Computed values

Compound, Case, Method, Remark, Energy of the transition state relative to the gas-phase reactant [eV]
the reaction HCOOH* → COOH* + H* on Mo(110) precovered with 6.2 O per nm², 1.12 nm² cell, r2SCAN+rVV10//rev-vdW-DF2, "the same calculation in rev-vdW-DF2 missed its lab check on clean surfaces' barriers; the barrier may be too high, as the path starts above the reactants' lowest state; the layer rearranges into a higher form than its reference, and a lower one may exist; any barrier to entering the layer is left out", -1.05
reaction Ru(dmbd)(CO)3* → Ru(dmbd)(CO)2* + CO* on Ru(0001), "dmbd: 2,3-dimethylbutadiene", optB88-vdW//rev-vdW-DF2, the same calculation in rev-vdW-DF2 missed its lab check, -3.36